Simulation summary

PBEsol, from the optical spectrum predicts that Bi₂RhCa (#129) (wavelength: 633, thickness: 10) has a plasma energy of the free electrons of 5.13 eV.
r2SCAN, from the optical spectrum predicts that TaFeAs (Pnma) has a plasma energy of the free electrons of 1.54 eV.
r2SCAN, from the optical spectrum predicts that Cu₃CoY₄ (#6) (wavelength: 555, thickness: 200) has a plasma energy of the free electrons of 2.19 eV.
r2SCAN, from the optical spectrum gives Ga₅MgO₈ (#216) a plasma energy of the free electrons of 2.84 eV.
r2SCAN, from the optical spectrum predicts that Lu₄SiSe₃ (#139) has a plasma energy of the free electrons of 4.60 eV.
r2SCAN, from the optical spectrum predicts that CrVB₄ (#191) has a plasma energy of the free electrons of 3.52 eV.
PBEsol, from the optical spectrum gives Co₂YGe₂ (#139) (wavelength: 633, thickness: 10) a plasma energy of the free electrons of 3.81 eV.
r2SCAN+rVV10, from the optical spectrum gives GaY₅Te₄ (#87) a plasma energy of the free electrons of 3.52 eV.